RPBE//rev-vdW-DF2 gives CH2CHCH2* dissociation to CH2CHCH* + H* at the (0001) surface of ruthenium (remark: not checked against measurements) a reaction energy (each species adsorbed separately) of -0.26 eV.